We ran PET-OMat-S (machine-learned potential) on Co2B3 (P63/mmc) and found that its C44 is 217.7 GPa, its Poisson's ratio ν_H in the Hill approximation is 0.283, its longitudinal acoustic velocity (polycrystalline average) is 8.368 km s⁻¹, its transverse acoustic velocity v_T in polycrystalline form is 4.601 km s⁻¹ and its Debye temperature Θ_D from the average sound velocity is 763.1 K. We ran Stillinger-Weber (force field) on Hg2Zn3Se5 (R3m) and found that its C44 is 19.19 GPa, its Poisson's ratio ν_H in the Hill approximation is 0.325, its longitudinal acoustic velocity (polycrystalline average) is 3.731 km s⁻¹, its transverse acoustic velocity v_T in polycrystalline form is 1.901 km s⁻¹ and its Debye temperature Θ_D from the average sound velocity is 217.5 K. When ordered AlTe₀.₅Se₀.₂₅S₀.₂₅ (R3m) is calculated with PET-OMAD-S+D3(BJ) (machine-learned potential), the C44 is 13.57 GPa and the Poisson's ratio ν_H in the Hill approximation is 0.267. We ran PET-OMat-S (machine-learned potential) on AgPd₅AlGa (I4mm) and found that its C44 is 68.43 GPa, its Poisson's ratio ν_H in the Hill approximation is 0.354, its longitudinal acoustic velocity (polycrystalline average) is 4.440 km s⁻¹, its transverse acoustic velocity v_T in polycrystalline form is 2.108 km s⁻¹ and its Debye temperature Θ_D from the average sound velocity is 284.7 K. We ran PBEsol on Sc₆In₂BN (P4/mmm) and found that its C44 is 75.42 GPa, its Poisson's ratio ν_H in the Hill approximation is 0.185, its longitudinal acoustic velocity (polycrystalline average) is 6.539 km s⁻¹, its transverse acoustic velocity v_T in polycrystalline form is 4.066 km s⁻¹ and its Debye temperature Θ_D from the average sound velocity is 504.1 K. We ran PET-OMat-S (machine-learned potential) on Ni₂Al₃ (P3̄m1) (fixed Rh₂Al₃ cell) and found that its C44 is 65.76 GPa, its Poisson's ratio ν_H in the Hill approximation is 0.170, its longitudinal acoustic velocity (polycrystalline average) is 6.061 km s⁻¹, its transverse acoustic velocity v_T in polycrystalline form is 3.823 km s⁻¹ and its Debye temperature Θ_D from the average sound velocity is 501.2 K. We ran SG4 on ScInSe₂ (P3̄m1) and found that its C44 is 18.55 GPa, its Poisson's ratio ν_H in the Hill approximation is 0.293, its longitudinal acoustic velocity (polycrystalline average) is 3.748 km s⁻¹, its transverse acoustic velocity v_T in polycrystalline form is 2.026 km s⁻¹ and its Debye temperature Θ_D from the average sound velocity is 232.2 K. When ordered Mg₀.₂Hg₀.₈S (P3m1) (P3m1 ordered phase, 20% dissimilar pairs) is calculated with SevenNet-0+D3(BJ) (machine-learned potential), the C44 is 9.36 GPa, the Poisson's ratio ν_H in the Hill approximation is 0.405, the longitudinal acoustic velocity (polycrystalline average) is 3.240 km s⁻¹, the transverse acoustic velocity v_T in polycrystalline form is 1.298 km s⁻¹ and the Debye temperature Θ_D from the average sound velocity is 149.2 K.